Calculated properties

[SevenNet-l3i5 (machine-learned potential)] Ru₂Hf₃N₅ [No. 71] (remark: without LO-TO splitting): highest phonon wavenumber at q = 0 (without LO–TO splitting) = 537 cm⁻¹
[mBJ] TiPbSr₂O₆ [No. 123] (remark: doubtful): hole eff. mass (directional harmonic avg.) = 0.552 m0